Relaxed structures from a DFT study of interstitial H in amorphous Sn-Zn oxide (Sn:Zn = 2:1)

They can include metastable forms and reference structures, such as a clean host or a free molecule. Learned potentials proposed many of the starting structures, and made any amorphous part.

A periodic cell (HO95Sn38Zn19, charge +1), relaxed in r2SCAN:
153
Lattice="12.2339 0 0 0 12.2339 0 0 0 12.2339" pbc="T T T"
O 8.622 8.886 0.134
O 0.462 11.069 0.269
O 1.331 3.678 0.429
Zn 3.088 4.423 0.354
O 6.765 6.586 0.429
Sn 11.651 9.275 0.457
O 4.954 0.755 0.62
O 3.459 6.409 0.655
Sn 8.885 6.894 0.736
Sn 10.215 0.387 0.826
O 9.654 2.333 0.834
O 10.902 7.391 0.888
O 12.182 1.31 1.006
O 8.906 4.836 0.976
Sn 5.113 7.457 1.112
O 2.961 10.812 1.166
O 8.169 12.192 1.156
O 6.803 2.589 1.3
O 10.408 10.602 1.365
Zn 4.962 11.044 1.388
Sn 1.581 0.106 1.629
O 4.427 3.852 1.585
Zn 8.419 10.037 1.629
Sn 11.986 3.323 1.653
Sn 0.49 6.71 1.731
O 0.468 8.711 2.154
O 5.122 9.21 2.18
Sn 4.977 2.001 2.296
Sn 8.454 3.324 2.257
Zn 2.323 9.365 2.31
O 8.353 7.636 2.462
O 12.102 5.115 2.609
O 2.855 1.291 2.688
O 10.404 0.418 2.892
O 10.378 3.37 2.999
O 2.108 6.831 2.964
Zn 7.601 0.346 3.128
O 5.232 6.774 3.084
O 5.519 0.258 3.284
Zn 4.654 4.939 3.257
O 7.893 10.716 3.336
Zn 11.213 10.928 3.301
O 0.966 11.161 3.252
O 0.481 2.447 3.393
O 7.837 4.629 3.72
H 0.532 8.591 3.679
O 5.584 3.265 3.777
O 8.246 2.021 3.851
Sn 8.071 6.58 4.094
O 3.092 9.287 4.066
Sn 5.028 8.618 4.197
Sn 10.783 1.777 4.313
Zn 11.009 4.876 4.34
O 10.362 9.55 4.307
O 10.066 6.612 4.365
Sn 1.907 1.548 4.578
O 3.162 4.866 4.629
O 7.027 8.304 4.568
O 0.684 8.493 4.682
Sn 1.942 6.425 4.866
Sn 8.418 9.714 4.922
O 0.135 0.767 5.2
O 3.925 1.937 5.187
Sn 7.054 3.257 5.191
Sn 1.731 10.319 5.231
Sn 4.905 0.134 5.336
O 2.819 11.989 5.253
O 0.048 6.014 5.445
O 5.421 10.331 5.357
Sn 11.081 7.963 5.477
O 10.77 3.344 5.561
O 9.917 0.41 5.672
O 6.505 1.34 5.842
O 4.449 7.465 5.854
O 7.7 6.029 5.958
O 1.802 2.853 6.127
Sn 3.719 3.685 6.143
O 5.568 4.479 6.146
O 9.342 8.472 6.355
O 0.064 10.529 6.423
Zn 8.211 0.627 6.476
O 7.93 10.761 6.576
O 8.261 3.304 6.816
Sn 11.529 0.105 6.933
O 2.037 6.518 6.886
Sn 6.021 6.404 6.955
O 2.433 9.523 6.972
O 6.758 8.236 7.335
O 10.282 5.667 7.407
O 11.869 7.973 7.399
Sn 6.061 10.105 7.384
O 4.975 11.935 7.395
Sn 10.225 3.608 7.482
Sn 0.08 5.99 7.629
Zn 8.741 6.92 7.592
Sn 3.374 7.844 7.718
Zn 9.42 9.869 7.733
O 1.023 0.597 7.851
O 0.064 3.986 7.864
O 3.015 3.909 8.024
O 10.694 1.662 8.088
Zn 0.817 9.353 8.147
Sn 1.51 2.507 8.184
O 7.863 0.881 8.317
O 4.502 6.212 8.261
Zn 5.912 1.219 8.393
O 4.541 9.288 8.543
O 10.441 11.336 8.461
Zn 2.689 11.776 8.47
O 5.629 3.191 8.633
O 7.3 5.807 8.577
Zn 7.472 3.729 8.671
O 3.14 1.343 9.114
O 9.232 8.454 9.053
O 2.204 7.938 9.348
O 6.801 10.481 9.264
O 9.384 3.575 9.368
Sn 9.422 0.781 9.494
Sn 4.27 4.419 9.51
O 1.193 10.709 9.578
O 12.025 6.101 9.657
O 0.884 2.842 10.069
Zn 10.616 7.379 10.095
Zn 11.543 10.969 10.097
O 5.787 0.823 10.322
O 2.523 5.236 10.434
O 6.685 8.214 10.45
Sn 5.26 9.72 10.413
Sn 8.28 9.474 10.492
O 3.778 11.169 10.454
Sn 7.002 6.229 10.551
O 5.128 5.605 10.844
O 11.018 9.243 10.815
O 8.696 11.416 10.794
Sn 0.567 4.658 10.909
O 10.959 0.477 10.978
Sn 3.942 1.15 10.976
O 8.389 1.721 10.968
O 7.323 4.228 11
O 9.049 6.438 10.99
O 4.149 3.148 11.208
Sn 2.595 7.198 11.18
Zn 0.448 1.466 11.275
Sn 9.204 3.642 11.422
Sn 2.128 10.585 11.415
Sn 7.086 0.282 11.712
O 4.211 8.514 11.652
O 2.167 0.59 11.833
O 11.157 4.002 11.879
O 1.503 8.771 11.942
O 6.188 10.664 12.022
O 0.92 6.313 12.094
Zn 5.842 3.838 12.221

A periodic cell (HO95Sn38Zn19, charge +1), relaxed in HSE06:
153
Lattice="12.2339 0 0 0 12.2339 0 0 0 12.2339" pbc="T T T"
O 8.612 8.888 0.128
Zn 3.098 4.432 0.342
O 0.472 11.067 0.282
O 1.327 3.696 0.437
O 6.756 6.611 0.423
Sn 11.657 9.279 0.466
O 4.913 0.772 0.642
O 3.466 6.428 0.653
Sn 8.881 6.893 0.73
Sn 10.225 0.404 0.838
O 9.614 2.323 0.815
O 10.897 7.404 0.889
O 12.185 1.322 1.017
O 8.909 4.837 0.962
Sn 5.111 7.471 1.111
O 8.18 12.187 1.116
O 2.955 10.825 1.165
O 6.793 2.619 1.323
O 10.423 10.618 1.353
Zn 4.959 11.049 1.366
Sn 1.583 0.117 1.628
O 4.403 3.84 1.598
Zn 8.439 10.059 1.616
Sn 12.014 3.326 1.671
Sn 0.475 6.714 1.733
O 0.466 8.702 2.146
Sn 8.461 3.334 2.247
O 5.127 9.211 2.177
Sn 4.984 2.015 2.3
Zn 2.29 9.418 2.334
O 8.37 7.598 2.462
O 12.061 5.126 2.587
O 2.837 1.283 2.707
O 10.427 0.427 2.89
O 10.39 3.342 2.973
O 2.054 6.792 2.998
Zn 7.591 0.353 3.116
O 5.202 6.788 3.073
O 0.979 11.16 3.242
O 5.518 0.278 3.284
Zn 4.629 4.945 3.254
O 7.93 10.727 3.336
Zn 11.219 10.927 3.302
O 0.497 2.464 3.41
O 7.85 4.629 3.72
H 0.532 8.584 3.7
O 8.243 2.035 3.82
O 5.571 3.275 3.788
Sn 8.08 6.574 4.098
O 3.09 9.27 4.068
Sn 5.026 8.609 4.192
Sn 10.807 1.783 4.307
Zn 11.002 4.876 4.335
O 10.361 9.557 4.327
O 10.062 6.618 4.388
O 7.034 8.301 4.537
Sn 1.922 1.536 4.589
O 3.167 4.866 4.664
O 0.67 8.502 4.692
Sn 1.917 6.389 4.886
Sn 8.415 9.702 4.913
O 0.15 0.781 5.204
O 3.934 1.919 5.204
Sn 7.058 3.25 5.172
Sn 1.758 10.304 5.247
Sn 4.928 0.13 5.33
O 5.418 10.318 5.341
O 2.835 11.974 5.251
O 10.751 3.344 5.549
O 0.033 6.016 5.456
Sn 11.076 7.968 5.479
O 9.94 0.43 5.668
O 6.536 1.337 5.783
O 4.469 7.46 5.86
O 7.681 6.041 5.951
O 1.833 2.835 6.137
Sn 3.742 3.667 6.144
O 5.578 4.461 6.162
O 9.345 8.477 6.352
O 0.112 10.565 6.437
Zn 8.216 0.618 6.465
O 7.931 10.748 6.554
O 8.259 3.316 6.8
Sn 11.533 0.12 6.926
O 2.022 6.508 6.892
Sn 6.017 6.406 6.954
O 2.42 9.448 6.95
O 6.755 8.238 7.317
O 10.275 5.658 7.419
O 11.86 7.966 7.389
Sn 6.06 10.098 7.368
O 5.072 11.941 7.355
Sn 10.214 3.608 7.472
Sn 0.06 5.99 7.631
Zn 8.732 6.927 7.583
Sn 3.379 7.82 7.716
Zn 9.403 9.883 7.733
O 0.059 3.991 7.83
O 0.984 0.655 7.88
O 3.04 3.894 8.024
O 10.68 1.671 8.073
Zn 0.832 9.334 8.141
Sn 1.504 2.549 8.186
O 7.883 0.862 8.311
O 4.504 6.199 8.252
Zn 5.938 1.205 8.42
O 10.456 11.349 8.448
O 4.54 9.28 8.519
O 7.291 5.822 8.582
Zn 2.545 11.834 8.602
O 5.637 3.183 8.657
Zn 7.474 3.751 8.654
O 9.235 8.481 9.065
O 3.121 1.356 9.165
O 6.781 10.457 9.259
O 9.389 3.577 9.364
O 2.23 7.921 9.354
Sn 9.442 0.781 9.473
Sn 4.278 4.408 9.515
O 1.176 10.697 9.603
O 12.027 6.091 9.656
O 0.864 2.873 10.061
Zn 10.618 7.386 10.111
Zn 11.514 10.963 10.113
O 5.78 0.812 10.35
O 6.662 8.201 10.439
Sn 5.237 9.708 10.389
O 2.529 5.234 10.457
Sn 8.243 9.448 10.49
O 3.759 11.156 10.474
Sn 7.002 6.224 10.557
O 8.702 11.383 10.742
O 5.143 5.581 10.838
O 11.054 9.229 10.831
O 8.399 1.7 10.936
Sn 0.564 4.67 10.926
O 10.95 0.478 10.991
Sn 3.947 1.153 11.012
O 7.349 4.235 11.006
O 9.032 6.47 10.992
O 4.159 3.144 11.207
Sn 2.596 7.2 11.188
Zn 0.445 1.489 11.277
Sn 9.211 3.621 11.415
Sn 2.124 10.579 11.44
Sn 7.134 0.228 11.65
O 4.215 8.51 11.642
O 2.161 0.597 11.841
O 11.159 3.981 11.878
O 1.512 8.771 11.943
O 6.181 10.664 11.99
O 0.921 6.319 12.105
Zn 5.855 3.819 12.212

A periodic cell (HO95Sn38Zn19, charge +1), relaxed in r2SCAN:
153
Lattice="12.2339 0 0 0 12.2339 0 0 0 12.2339" pbc="T T T"
O 8.631 8.883 0.13
O 0.454 11.037 0.195
Zn 3.033 4.364 0.348
O 1.271 3.592 0.419
O 6.75 6.584 0.421
Sn 11.593 9.275 0.412
O 4.972 0.745 0.617
O 3.504 6.359 0.661
Sn 8.856 6.889 0.713
Sn 10.182 0.364 0.793
O 9.751 2.359 0.882
O 10.893 7.323 0.851
O 12.171 1.231 0.964
O 8.886 4.833 0.958
Sn 5.113 7.476 1.129
O 2.934 10.755 1.171
O 8.15 12.228 1.172
O 6.808 2.614 1.295
O 10.376 10.611 1.333
Zn 4.927 11.018 1.369
Sn 1.598 0.092 1.577
Sn 11.853 3.204 1.552
O 4.389 3.835 1.582
Zn 8.385 10.02 1.637
Sn 0.489 6.838 1.736
O 0.325 8.796 2.132
O 5.238 9.233 2.181
Sn 4.972 2.003 2.299
Sn 8.446 3.356 2.268
Zn 2.126 9.434 2.446
O 8.376 7.635 2.452
O 0.111 5.054 2.631
O 2.848 1.284 2.663
O 10.407 0.426 2.867
O 10.387 3.511 3.01
H 0.973 4.803 3.013
O 2.079 6.88 2.952
Zn 7.61 0.36 3.145
O 5.203 6.8 3.094
Zn 4.611 4.966 3.246
Zn 11.262 10.919 3.245
O 0.994 11.205 3.222
O 5.53 0.283 3.297
O 0.444 2.458 3.343
O 7.918 10.73 3.344
O 7.843 4.66 3.725
O 8.285 2.045 3.847
O 5.592 3.305 3.755
Sn 8.13 6.606 4.107
O 3.141 9.348 4.071
Sn 5.061 8.661 4.184
Sn 10.743 1.785 4.29
O 10.138 6.639 4.342
O 10.408 9.582 4.291
Sn 1.872 1.514 4.539
Zn 10.997 4.892 4.482
O 3.088 4.976 4.614
O 7.061 8.318 4.558
Sn 2.028 6.7 4.935
O 0.872 8.473 4.909
Sn 8.466 9.726 4.92
O 3.903 1.962 5.128
O 0.096 0.764 5.173
Sn 7.037 3.292 5.192
Sn 4.898 0.157 5.334
Sn 1.742 10.292 5.3
O 2.801 11.995 5.279
O 0.123 6.027 5.442
Sn 11.203 8.032 5.436
O 5.448 10.354 5.355
O 10.764 3.315 5.577
O 9.882 0.423 5.663
O 6.504 1.371 5.818
O 4.34 7.503 5.826
O 7.691 6.026 5.949
O 1.766 2.832 6.087
Sn 3.647 3.724 6.073
O 5.519 4.5 6.128
O 9.402 8.456 6.311
O 0.025 10.526 6.438
Zn 8.188 0.636 6.491
O 7.967 10.755 6.584
O 8.251 3.325 6.81
Sn 11.488 0.107 6.917
Sn 5.999 6.403 6.943
O 2.036 6.572 6.982
O 2.466 9.687 7.128
O 6.739 8.235 7.273
O 10.285 5.641 7.388
Sn 6.096 10.122 7.379
O 5.026 11.948 7.376
Sn 10.221 3.594 7.5
Zn 8.752 6.907 7.543
O 11.823 7.966 7.467
Sn 0.086 5.986 7.613
Zn 9.477 9.826 7.716
O 0.976 0.585 7.842
Sn 3.375 7.892 7.787
O 0.061 3.975 7.858
O 3.01 3.88 7.99
O 10.663 1.655 8.093
Sn 1.503 2.483 8.158
Zn 0.762 9.341 8.168
O 7.847 0.917 8.332
O 4.495 6.226 8.257
Zn 5.89 1.232 8.389
Zn 2.623 11.689 8.406
O 10.417 11.332 8.467
O 5.621 3.192 8.63
O 7.286 5.814 8.557
O 4.603 9.288 8.558
Zn 7.457 3.739 8.653
O 9.203 8.419 9.023
O 3.116 1.266 9.075
O 6.835 10.478 9.266
O 9.361 3.581 9.37
O 2.259 7.982 9.436
Sn 9.399 0.772 9.509
Sn 4.252 4.409 9.487
O 1.174 10.68 9.594
O 12.031 6.09 9.659
O 0.878 2.823 10.049
Zn 10.593 7.345 10.04
Zn 11.545 10.983 10.097
O 5.785 0.815 10.316
O 2.509 5.209 10.427
Sn 5.284 9.719 10.431
Sn 6.977 6.231 10.531
O 6.702 8.22 10.457
Sn 8.312 9.478 10.479
O 3.779 11.135 10.482
O 5.103 5.604 10.819
O 10.942 9.242 10.777
O 8.686 11.43 10.827
Sn 3.927 1.115 10.939
Sn 0.558 4.639 10.901
O 10.946 0.485 10.958
O 8.414 1.724 11.032
O 7.287 4.227 10.988
O 9.029 6.412 10.972
Zn 0.47 1.417 11.232
O 4.123 3.122 11.184
Sn 2.617 7.151 11.222
Sn 9.171 3.668 11.408
Sn 2.137 10.486 11.414
Sn 7.052 0.299 11.743
O 4.213 8.521 11.683
O 2.176 0.574 11.822
O 11.122 4.044 11.864
O 1.458 8.693 11.947
O 6.198 10.663 12.032
Zn 5.803 3.846 12.211
O 0.967 6.225 12.166

A periodic cell (HO95Sn38Zn19, charge +1), relaxed in HSE06:
153
Lattice="12.2339 0 0 0 12.2339 0 0 0 12.2339" pbc="T T T"
O 8.623 8.889 0.121
O 0.47 11.052 0.194
Zn 3.04 4.378 0.343
O 1.258 3.63 0.431
O 6.744 6.609 0.418
Sn 11.62 9.293 0.416
O 4.961 0.766 0.628
O 3.5 6.389 0.655
Sn 8.853 6.894 0.71
Sn 10.193 0.382 0.801
O 9.734 2.361 0.871
O 10.887 7.358 0.865
O 12.17 1.251 0.958
O 8.897 4.837 0.954
Sn 5.109 7.488 1.124
O 8.164 12.225 1.133
O 2.938 10.793 1.165
O 6.801 2.65 1.324
O 10.399 10.63 1.318
Zn 4.935 11.028 1.355
Sn 1.601 0.127 1.573
Sn 11.851 3.207 1.555
O 4.375 3.834 1.594
Zn 8.418 10.042 1.625
Sn 0.469 6.838 1.718
O 0.369 8.787 2.103
O 5.214 9.23 2.183
Sn 4.98 2.019 2.3
Sn 8.448 3.369 2.268
O 8.384 7.601 2.453
Zn 2.124 9.514 2.459
O 0.042 5.062 2.596
O 2.84 1.297 2.68
O 10.416 0.443 2.865
O 10.384 3.482 3.005
H 0.909 4.85 2.977
O 2.007 6.748 2.971
Zn 7.597 0.364 3.131
O 5.184 6.809 3.081
O 0.993 11.228 3.18
O 5.523 0.299 3.296
O 0.446 2.452 3.343
Zn 4.579 4.973 3.253
O 7.948 10.739 3.341
Zn 11.265 10.932 3.252
O 7.836 4.659 3.73
O 8.261 2.058 3.826
O 5.553 3.303 3.781
Sn 8.125 6.6 4.11
O 3.119 9.266 4.083
Sn 5.06 8.637 4.186
Sn 10.776 1.787 4.289
O 10.407 9.591 4.304
O 10.119 6.649 4.368
Zn 10.961 4.888 4.481
O 7.07 8.319 4.536
Sn 1.888 1.498 4.551
O 3.109 4.993 4.669
Sn 1.95 6.651 4.935
O 0.842 8.453 4.895
Sn 8.464 9.719 4.912
O 0.115 0.775 5.18
O 3.901 1.926 5.18
Sn 7.03 3.274 5.181
O 2.811 11.95 5.244
Sn 4.912 0.142 5.331
Sn 1.771 10.24 5.334
O 5.435 10.335 5.342
Sn 11.186 8.037 5.443
O 0.082 6.009 5.46
O 10.741 3.308 5.573
O 9.913 0.436 5.663
O 6.523 1.355 5.785
O 7.679 6.041 5.945
O 4.43 7.498 5.864
O 1.79 2.829 6.087
Sn 3.672 3.709 6.079
O 5.537 4.475 6.151
O 9.405 8.474 6.313
O 0.075 10.55 6.446
Zn 8.2 0.629 6.481
O 7.957 10.746 6.56
O 8.246 3.328 6.797
Sn 11.507 0.113 6.913
Sn 6.004 6.409 6.943
O 2.022 6.56 6.963
O 2.463 9.575 7.103
O 6.766 8.233 7.284
O 10.27 5.63 7.407
Sn 6.089 10.102 7.366
O 5.078 11.938 7.351
Sn 10.207 3.589 7.495
Zn 8.742 6.924 7.54
O 11.822 7.956 7.455
Sn 0.061 5.982 7.615
Zn 9.45 9.85 7.719
O 0.053 3.978 7.827
Sn 3.39 7.845 7.772
O 0.966 0.638 7.857
O 3.031 3.87 7.993
O 10.661 1.659 8.083
Sn 1.497 2.528 8.156
Zn 0.805 9.288 8.193
O 7.87 0.896 8.328
O 4.504 6.199 8.253
Zn 5.916 1.214 8.403
O 4.6 9.262 8.541
O 10.437 11.347 8.453
Zn 2.537 11.768 8.532
Zn 7.457 3.759 8.638
O 7.282 5.824 8.567
O 5.629 3.181 8.66
O 9.213 8.457 9.044
O 3.106 1.303 9.131
O 6.808 10.458 9.26
O 9.364 3.568 9.371
O 2.27 7.941 9.416
Sn 9.421 0.776 9.493
Sn 4.261 4.399 9.495
O 1.178 10.678 9.606
O 12.027 6.075 9.654
O 0.857 2.856 10.04
Zn 10.599 7.358 10.064
Zn 11.531 10.972 10.099
O 5.783 0.807 10.333
Sn 5.261 9.708 10.406
O 2.519 5.207 10.455
Sn 6.981 6.228 10.537
O 6.679 8.209 10.451
Sn 8.267 9.462 10.478
O 3.768 11.134 10.489
O 5.123 5.58 10.819
O 11.001 9.227 10.791
O 8.685 11.404 10.777
Sn 0.558 4.653 10.915
O 10.939 0.48 10.965
Sn 3.944 1.133 10.975
O 8.427 1.704 11.014
O 7.316 4.238 11.002
O 9.017 6.446 10.979
Zn 0.468 1.436 11.221
O 4.137 3.127 11.192
Sn 2.616 7.162 11.219
Sn 9.178 3.646 11.408
Sn 2.142 10.504 11.433
Sn 7.091 0.25 11.687
O 4.218 8.519 11.669
O 2.181 0.602 11.832
O 11.122 4.03 11.861
O 1.482 8.713 11.926
O 6.189 10.662 12.001
O 0.952 6.258 12.148
Zn 5.816 3.847 12.212

A periodic cell (HO95Sn38Zn19, charge -1), relaxed in r2SCAN:
153
Lattice="12.2339 0 0 0 12.2339 0 0 0 12.2339" pbc="T T T"
O 8.639 8.896 0.075
O 0.46 11.046 0.188
O 1.303 3.587 0.394
Zn 3.036 4.4 0.382
O 6.744 6.593 0.401
Sn 11.598 9.274 0.386
O 3.518 6.376 0.644
O 4.929 0.748 0.67
Sn 8.846 6.894 0.687
O 10.864 7.334 0.728
Sn 10.177 0.389 0.852
O 9.667 2.361 0.86
O 12.172 1.27 1.041
O 8.891 4.846 0.967
Sn 5.122 7.491 1.128
O 8.144 0.018 1.182
O 2.926 10.729 1.19
O 6.767 2.637 1.32
O 10.383 10.605 1.324
Zn 4.923 11.02 1.362
Sn 1.59 0.069 1.617
Sn 11.949 3.292 1.641
O 4.372 3.844 1.615
Sn 0.397 6.739 1.734
Zn 8.462 9.825 1.779
O 0.3 8.725 2.082
O 5.253 9.243 2.182
Sn 4.964 2.007 2.338
Sn 8.427 3.353 2.275
O 8.323 7.7 2.402
Zn 2.118 9.302 2.396
O 12.108 5.082 2.567
O 2.835 1.273 2.694
O 10.392 0.393 2.917
O 2.05 6.889 2.891
O 10.349 3.36 3.021
O 5.229 6.809 3.088
Zn 7.624 0.308 3.161
Zn 4.601 4.986 3.249
Zn 11.243 10.868 3.238
O 0.975 11.141 3.22
O 5.534 0.294 3.356
O 0.454 2.451 3.4
O 8.029 10.715 3.417
O 7.79 4.699 3.678
O 5.524 3.315 3.808
O 8.168 2.051 3.862
O 3.119 9.238 4.032
O 10.115 6.538 4.14
Sn 8.111 6.67 4.101
Sn 5.082 8.663 4.199
O 10.403 9.443 4.16
Sn 10.772 1.777 4.324
Zn 11.059 4.836 4.324
Sn 1.867 1.516 4.579
O 3.11 5.013 4.628
O 7.088 8.404 4.583
Sn 1.94 6.656 4.856
O 0.824 8.449 4.864
Sn 8.567 9.819 5.111
O 0.101 0.731 5.189
O 3.859 1.953 5.178
Sn 7.018 3.326 5.201
O 2.791 11.971 5.242
Sn 11.151 7.902 5.267
Sn 1.763 10.246 5.251
Sn 4.878 0.157 5.38
O 0.043 6.044 5.436
O 5.207 10.325 5.419
O 10.809 3.353 5.576
O 9.88 0.552 5.726
O 6.409 1.441 5.949
O 7.63 5.974 5.897
O 4.428 7.479 5.85
O 1.738 2.881 6.092
Sn 3.632 3.74 6.074
O 5.5 4.483 6.174
O 9.354 8.175 6.172
H 9.904 10.518 6.33
O 7.573 10.958 6.425
Zn 8.144 0.656 6.501
O 0.147 10.569 6.487
O 8.266 3.343 6.802
Sn 5.989 6.41 6.929
O 1.994 6.561 6.922
Sn 11.507 0.103 6.952
O 2.506 9.555 7.026
O 6.752 8.232 7.312
O 10.277 5.662 7.407
O 11.78 8.075 7.444
Sn 6.022 10.1 7.383
Sn 10.237 3.611 7.487
Zn 8.713 6.88 7.55
O 4.843 11.958 7.457
Sn 0.051 6.054 7.624
Sn 3.375 7.841 7.748
Zn 10.154 9.524 7.654
O 1.046 0.626 7.814
O 0.07 4.039 7.88
O 3.015 3.887 7.997
O 10.716 1.688 8.123
Sn 1.484 2.529 8.174
Zn 0.872 9.388 8.157
O 4.486 6.202 8.25
O 7.87 0.963 8.355
Zn 5.896 1.227 8.399
Zn 2.787 11.822 8.384
O 7.279 5.798 8.543
O 4.565 9.259 8.589
O 10.532 11.362 8.559
O 5.636 3.19 8.672
Zn 7.477 3.705 8.657
O 9.279 8.42 8.979
O 3.119 1.37 9.171
O 6.804 10.498 9.259
O 9.373 3.624 9.369
O 2.231 7.936 9.387
Sn 9.443 0.754 9.507
Sn 4.255 4.399 9.5
O 1.27 10.735 9.576
O 12.031 6.129 9.667
O 0.836 2.839 10.054
Zn 10.595 7.35 10.112
Zn 11.654 11.06 10.161
O 5.797 0.851 10.355
O 2.508 5.213 10.416
O 6.732 8.221 10.415
Sn 8.342 9.489 10.396
Sn 5.302 9.722 10.435
Sn 6.977 6.225 10.514
O 3.823 11.173 10.511
O 11.001 9.279 10.738
O 5.101 5.628 10.802
O 8.696 11.424 10.795
Sn 0.551 4.655 10.899
O 9.016 6.406 10.947
O 10.953 0.525 11.028
Sn 3.945 1.144 11.007
O 8.412 1.724 10.985
O 7.294 4.232 11.01
O 4.142 3.154 11.229
Sn 2.615 7.163 11.204
Zn 0.473 1.492 11.322
Sn 9.183 3.647 11.418
Sn 2.167 10.527 11.416
Sn 7.102 0.269 11.722
O 4.229 8.522 11.671
O 2.177 0.587 11.867
O 11.136 4.022 11.868
O 1.491 8.725 11.91
O 6.187 10.675 12.037
O 0.972 6.242 12.145
Zn 5.814 3.841 12.231

A periodic cell (HO95Sn38Zn19, charge -1), relaxed in HSE06:
153
Lattice="12.2339 0 0 0 12.2339 0 0 0 12.2339" pbc="T T T"
O 8.635 8.896 0.061
O 0.464 11.055 0.189
O 1.3 3.63 0.412
Zn 3.057 4.413 0.361
O 6.743 6.616 0.398
Sn 11.617 9.279 0.396
O 3.518 6.401 0.645
O 4.874 0.769 0.692
Sn 8.852 6.894 0.682
O 9.613 2.35 0.841
O 10.863 7.36 0.756
Sn 10.184 0.406 0.861
O 12.17 1.297 1.042
O 8.897 4.849 0.956
O 8.154 0.007 1.139
Sn 5.124 7.497 1.126
O 2.922 10.767 1.179
O 6.751 2.664 1.346
O 10.399 10.615 1.313
Zn 4.923 11.032 1.345
Sn 1.591 0.1 1.609
O 4.348 3.839 1.633
Sn 11.975 3.304 1.661
Sn 0.402 6.74 1.735
Zn 8.488 9.825 1.772
O 0.339 8.716 2.063
O 5.231 9.24 2.18
Sn 4.962 2.023 2.341
Sn 8.428 3.364 2.266
O 8.334 7.678 2.398
Zn 2.107 9.397 2.412
O 12.031 5.105 2.539
O 2.815 1.279 2.714
O 10.41 0.406 2.912
O 2.008 6.797 2.93
O 10.355 3.328 2.995
Zn 7.603 0.311 3.134
O 5.214 6.817 3.081
Zn 11.247 10.873 3.238
O 0.979 11.156 3.186
Zn 4.562 4.992 3.255
O 5.524 0.311 3.355
O 0.466 2.468 3.416
O 8.056 10.724 3.41
O 7.798 4.695 3.685
O 8.151 2.06 3.832
O 5.498 3.317 3.827
O 3.11 9.215 4.036
Sn 8.102 6.664 4.094
O 10.094 6.555 4.183
Sn 5.076 8.65 4.197
O 10.408 9.444 4.171
Sn 10.796 1.784 4.319
Zn 11.029 4.845 4.317
Sn 1.879 1.505 4.591
O 7.091 8.403 4.555
O 3.119 5.022 4.684
Sn 1.897 6.623 4.877
O 0.816 8.44 4.874
Sn 8.563 9.807 5.093
O 0.114 0.741 5.189
O 3.862 1.927 5.211
Sn 7.014 3.301 5.186
O 2.794 11.948 5.232
Sn 11.145 7.912 5.287
Sn 1.788 10.217 5.28
Sn 4.886 0.147 5.379
O 5.212 10.316 5.403
O 0.014 6.047 5.454
O 10.785 3.357 5.561
O 9.905 0.576 5.722
O 6.433 1.418 5.906
O 7.617 6.003 5.892
O 4.451 7.477 5.864
O 1.766 2.87 6.098
Sn 3.657 3.721 6.083
O 5.517 4.463 6.19
O 9.358 8.206 6.185
H 9.922 10.551 6.305
O 7.581 10.918 6.419
Zn 8.15 0.618 6.487
O 0.187 10.59 6.5
O 8.259 3.355 6.786
Sn 11.517 0.109 6.942
Sn 5.988 6.409 6.931
O 1.973 6.557 6.929
O 2.503 9.498 7.025
O 6.741 8.23 7.309
O 10.268 5.651 7.422
O 11.774 8.064 7.443
Sn 6.014 10.091 7.373
O 4.886 11.95 7.436
Sn 10.223 3.607 7.475
Zn 8.706 6.887 7.539
Sn 0.03 6.048 7.628
Sn 3.381 7.811 7.749
Zn 10.13 9.554 7.651
O 1.029 0.669 7.826
O 0.061 4.037 7.847
O 3.033 3.871 8.003
O 10.709 1.693 8.109
Sn 1.477 2.561 8.172
O 4.487 6.182 8.244
Zn 0.884 9.361 8.167
O 7.886 0.927 8.344
Zn 5.916 1.208 8.423
Zn 2.708 11.853 8.465
Zn 7.476 3.729 8.64
O 7.272 5.81 8.551
O 4.56 9.246 8.578
O 10.561 11.382 8.554
O 5.641 3.179 8.694
O 9.285 8.448 8.994
O 3.115 1.374 9.209
O 6.778 10.477 9.26
O 9.376 3.619 9.363
O 2.248 7.911 9.389
Sn 9.463 0.751 9.482
Sn 4.262 4.388 9.507
O 1.272 10.737 9.583
O 12.03 6.11 9.664
O 0.838 2.872 10.05
Zn 10.606 7.364 10.121
Zn 11.643 11.051 10.177
O 5.797 0.845 10.386
O 2.521 5.214 10.45
O 6.711 8.207 10.407
Sn 8.302 9.463 10.391
Sn 5.279 9.709 10.421
Sn 6.984 6.219 10.523
O 3.814 11.166 10.529
O 8.709 11.389 10.74
O 5.125 5.596 10.801
O 11.06 9.259 10.752
O 8.425 1.698 10.947
Sn 0.552 4.669 10.919
O 9.01 6.437 10.949
O 10.944 0.523 11.038
Sn 3.951 1.146 11.037
O 7.325 4.235 11.017
O 4.154 3.15 11.229
Sn 2.615 7.175 11.212
Zn 0.458 1.515 11.312
Sn 9.193 3.62 11.412
Sn 2.16 10.545 11.427
Sn 7.154 0.214 11.658
O 4.242 8.511 11.664
O 2.165 0.607 11.868
O 11.141 3.986 11.865
O 1.515 8.744 11.901
O 6.18 10.676 12.011
O 0.958 6.272 12.139
Zn 5.83 3.821 12.219
